Computed values

HSE run on ZnO, Zn-site Cr (remark: further charges may be stable) finished: zero phonon line (hole capture at charge +1) = 1.48 eV
r2SCAN with HSE06 band edges run on monoclinic RbTaO3 [C2/m], W on Ta's site, site 4i at 0.26 0 0.7 finished: zero phonon line (hole capture at charge 0) = 3.91 eV, relaxation energy (hole capture at charge 0) = 0.96 eV, mean phonon energy (hole capture at charge 0) = 90 meV, lower bound on the Huang Rhys factor (hole capture at charge 0) = 10.6, classical barrier to nonradiative capture (hole capture at charge 0) = 2.29 eV, emission peak if radiative (hole capture at charge 0) = 2.96 eV
r2SCAN with HSE06 band edges run on BaSrAg₂Te₂F₂ [P4mm], Ag-site Ni finished: zero phonon line (electron capture at charge +1) = 1.55 eV, relaxation energy (electron capture at charge +1) = 0.28 eV, mean phonon energy (electron capture at charge +1) = 15 meV, emission peak if radiative (electron capture at charge +1) = 1.27 eV, emission width at 300 K (electron capture at charge +1) = 0.29 eV
HSE run on zinc-blende InP [F-43m], Ti on In's site finished: zero phonon line (electron capture at charge +1) = 0.83 eV, relaxation energy (electron capture at charge +1) = 0.19 eV, mean phonon energy (electron capture at charge +1) = 35 meV, emission peak if radiative (electron capture at charge +1) = 0.64 eV, emission width at 300 K (electron capture at charge +1) = 0.25 eV
r2SCAN with HSE06 band edges run on Sn₂O(SO₄) [P4̄2₁c], Sn-site Mn, crystallographic site 8e, x/a = 0.01, y/b = 0.16, z/c = 0.13 (remark: further charges may be stable) finished: zero phonon line (electron capture at charge +1) = 3.24 eV, relaxation energy (electron capture at charge +1) = 1.57 eV, mean phonon energy (electron capture at charge +1) = 64 meV, classical barrier to nonradiative capture (electron capture at charge +1) = 0.45 eV, emission peak if radiative (electron capture at charge +1) = 1.67 eV, emission width at 300 K (electron capture at charge +1) = 0.81 eV
HSE run on Si, Cd substitutional finished: zero phonon line (electron capture at charge 0) = 0.60 eV, relaxation energy (electron capture at charge 0) = 0.15 eV, mean phonon energy (electron capture at charge 0) = 46 meV, emission peak if radiative (electron capture at charge 0) = 0.45 eV, emission width at 300 K (electron capture at charge 0) = 0.23 eV
DD-RSH-CAM run on cubic Y2O3 [Ia-3], O vacancy finished: zero phonon line (hole capture at charge +1) = 4.03 eV
r2SCAN+rVV10 with HSE06 band edges run on MgCd₃Te₄ [I4̄2m], Cd self-interstitial (remark: further charges may be stable) finished: zero phonon line (hole capture at charge 0) = 1.46 eV, relaxation energy (hole capture at charge 0) = 0.23 eV, mean phonon energy (hole capture at charge 0) = 17 meV, emission peak if radiative (hole capture at charge 0) = 1.23 eV, emission width at 300 K (hole capture at charge 0) = 0.26 eV